Simulation summary

We ran r²SCAN on wurtzite AlN with B on 16.7% of the cation sites ((0001) film at -2% biaxial strain, one quasi-random Al40B8N48 cell, single domain) (remark: not checked against measurements; linear only in small strains) and found that its elastic constant C11 is 484 GPa, its elastic constant C12 is 177 GPa, its elastic constant C13 is 108 GPa, its elastic constant C33 is 371 GPa and its elastic constant C44 is 124 GPa.
We ran HSE on Pca2_1 HfO₂:(Al,Si) with 6.25% Al and 3.12% Si on the cation sublattice and 1.56% charge-compensating V_O on the O sublattice (unstressed, one Hf₂₉Al₂SiO₆₃ special quasi-random structure, single-domain, long axis labelled 1, positive 3 along the polarization relative to the fluorite parent phase) (remark: not checked against measurements; the polar phase is strongly distorted) and found that its elastic constant C11 is 258 GPa, its elastic constant C22 is 395 GPa, its elastic constant C33 is 399 GPa, its elastic constant C23 is 132 GPa, its elastic constant C13 is 68 GPa and its elastic constant C12 is 106 GPa.
When polar o-HfO₂ with 18.8% of the cations replaced by Y and 4.69% of the O sites left vacant as compensation (unstressed, one Hf₂₆Y₆O₆₁ special quasi-random structure, single-domain, long axis labelled 1, positive 3 along the polarization relative to the fluorite parent phase) is calculated with HSE (remark: not checked against measurements; the polar phase is strongly distorted), the elastic constant C11 is 337 GPa, the elastic constant C22 is 403 GPa, the elastic constant C33 is 403 GPa, the elastic constant C23 is 129 GPa, the elastic constant C13 is 104 GPa and the elastic constant C12 is 117 GPa.
When polar orthorhombic HfO₂ (space group Pca2_1) with 12.5% of the cations replaced by Lu and 12.5% by Ta (unstressed, one Hf₂₄Lu₄Ta₄O₆₄ special quasi-random structure, single-domain, long axis labelled 1, positive 3 along the polarization relative to the fluorite parent phase) is calculated with HSE (remark: not checked against measurements), the elastic constant C11 is 342 GPa, the elastic constant C22 is 404 GPa, the elastic constant C33 is 395 GPa, the elastic constant C23 is 128 GPa, the elastic constant C13 is 96 GPa and the elastic constant C12 is 130 GPa.
We ran HSE on Be and Hf co-doped wurtzite GaN (25% and 25% of cation sites, respectively) (single-domain, fully relaxed Ga₂₄Be₁₂Hf₁₂N₄₈ supercell, one special quasi-random structure) (remark: not checked against measurements) and found that its elastic constant C11 is 254 GPa, its elastic constant C12 is 123 GPa, its elastic constant C13 is 113 GPa, its elastic constant C33 is 251 GPa and its elastic constant C44 is 90 GPa.
We ran r2SCAN+rVV10 on o-Hf₀.₂₅Zr₀.₇₅O₂ (Pca2₁, polar) with 3.12% of O sites vacant and uncompensated (unstressed, one Zr₂₄Hf₈O₆₂ special quasi-random structure, single-domain, long axis labelled 1, positive 3 along the polarization relative to the fluorite parent phase) (remark: not checked against measurements) and found that its elastic constant C11 is 377 GPa, its elastic constant C22 is 378 GPa, its elastic constant C33 is 345 GPa, its elastic constant C23 is 120 GPa, its elastic constant C13 is 110 GPa and its elastic constant C12 is 151 GPa.
We ran LDA on polar orthorhombic (Pca21) ZrO2 with Ti on 6.25% of the cation sites ((001) film at +2% biaxial strain, one quasi-random Zr30Ti2O64 cell, single domain, axis 1 the long one and 3 along the polarization as counted from fluorite) (remark: not checked against measurements) and found that its elastic constant C11 is 253 GPa, its elastic constant C22 is 350 GPa, its elastic constant C33 is 335 GPa, its elastic constant C23 is 105 GPa, its elastic constant C13 is 74 GPa and its elastic constant C12 is 73 GPa.
We ran r2SCAN+rVV10 on wurtzite AlN with B on 8.33% of the cation sites ((0001) film at 0% biaxial strain, one quasi-random Al44B4N48 cell, single domain) (remark: not checked against measurements) and found that its elastic constant C11 is 424 GPa, its elastic constant C12 is 144 GPa, its elastic constant C13 is 113 GPa, its elastic constant C33 is 396 GPa and its elastic constant C44 is 128 GPa.
When Pca2_1 Hf₀.₅Zr₀.₅O₂:(Gd,Ga) with 6.25% Gd and 6.25% Ga on the cation sublattice and 3.12% charge-compensating V_O on the O sublattice (unstressed, one Hf₁₄Zr₁₄Gd₂Ga₂O₆₂ special quasi-random structure, single-domain, long axis labelled 1, positive 3 along the polarization relative to the fluorite parent phase) is calculated with r²SCAN (remark: not checked against measurements), the elastic constant C11 is 329 GPa, the elastic constant C22 is 382 GPa, the elastic constant C33 is 378 GPa, the elastic constant C23 is 129 GPa, the elastic constant C13 is 107 GPa and the elastic constant C12 is 131 GPa.
We ran GGA-PBEsol on polar orthorhombic (Pca21) HfO2 ((111) film at -2% biaxial strain, single domain, axis 1 the long one and 3 along the polarization as counted from fluorite) (remark: not checked against measurements) and found that its elastic constant C11 is 443 GPa, its elastic constant C22 is 416 GPa, its elastic constant C33 is 394 GPa, its elastic constant C23 is 143 GPa, its elastic constant C13 is 143 GPa and its elastic constant C12 is 185 GPa.
When polar orthorhombic HfO₂ (space group Pca2_1) with 6.25% of the cations replaced by Ca and 6.25% by Mo (unstressed, one Hf₂₈Ca₂Mo₂O₆₄ special quasi-random structure, single-domain, long axis labelled 1, positive 3 along the polarization relative to the fluorite parent phase) is calculated with LDA (remark: not checked against measurements), the elastic constant C11 is 387 GPa, the elastic constant C22 is 389 GPa, the elastic constant C33 is 375 GPa, the elastic constant C23 is 132 GPa, the elastic constant C13 is 123 GPa and the elastic constant C12 is 154 GPa.
We ran HSE on Pca2_1 ZrO₂:(La,Al) with 6.25% La and 6.25% Al on the cation sublattice and 3.12% charge-compensating V_O on the O sublattice (unstressed, one Zr₂₈La₂Al₂O₆₂ special quasi-random structure, single-domain, long axis labelled 1, positive 3 along the polarization relative to the fluorite parent phase) (remark: not checked against measurements; the polar phase is strongly distorted) and found that its elastic constant C11 is 266 GPa, its elastic constant C22 is 335 GPa, its elastic constant C33 is 372 GPa, its elastic constant C23 is 122 GPa, its elastic constant C13 is 93 GPa and its elastic constant C12 is 107 GPa.
We ran LDA on wurtzite-structure Ga₀.₇₅Sc₀.₂₅N with 16.7% of its cation sites occupied by Y (single-domain, fully relaxed Ga₂₈Sc₁₂Y₈N₄₈ supercell, one special quasi-random structure) (remark: not checked against measurements) and found that its elastic constant C11 is 248 GPa, its elastic constant C12 is 144 GPa, its elastic constant C13 is 126 GPa, its elastic constant C33 is 184 GPa and its elastic constant C44 is 71 GPa.
When wurtzite AlN with Ca on 4.17% of the cation sites and Ta on 2.08% of the cation sites (stress-free, one quasi-random Al45Ca2TaN48 cell, single domain) is calculated with HSE (remark: not checked against measurements), the elastic constant C11 is 372 GPa, the elastic constant C12 is 138 GPa, the elastic constant C13 is 115 GPa, the elastic constant C33 is 336 GPa and the elastic constant C44 is 112 GPa.
We ran r²SCAN on Ca and Ge co-doped wurtzite AlN (4.17% and 4.17% of cation sites, respectively) (single-domain, fully relaxed Al₄₄Ca₂Ge₂N₄₈ supercell, one special quasi-random structure) (remark: not checked against measurements) and found that its elastic constant C11 is 378 GPa, its elastic constant C12 is 134 GPa, its elastic constant C13 is 107 GPa, its elastic constant C33 is 359 GPa and its elastic constant C44 is 113 GPa.
When wurtzite AlN with Zn on 25% of the cation sites and Ti on 25% of the cation sites (stress-free, one quasi-random Al24Zn12Ti12N48 cell, single domain) is calculated with LDA (remark: not checked against measurements), the elastic constant C11 is 311 GPa, the elastic constant C12 is 149 GPa, the elastic constant C13 is 136 GPa, the elastic constant C33 is 258 GPa and the elastic constant C44 is 82 GPa.